bare Rh(111), surface Rh atom (bonded to 9 Rh, and to C and Ga of the adsorbate; 0.2 Å above the adsorbate-free surface's top heavy atom) beside reacted GaMe3 (split into CH3Ga (on Rh) and 2 × CH3 (on Rh)), coverage 1.01 per nm²
functional: r2SCAN+rVV10
remark: other products may be lower
shortest bond length Rh-Rh: 2.63 Å
longest bond length Rh-Rh: 2.80 Å
bond length Rh-C (to the adsorbate): 2.12 Å
bond length Rh-Ga (to the adsorbate): 2.57 Å